DFT results

Formula & Symmetry & Theory & Formation energy [eV/atom] \\
\hline
triclinic InNa$_{3}$I$_{3}$Cl$_{3}$ & P1 & PET-OMAD-S (machine-learned potential) & -1.29 \\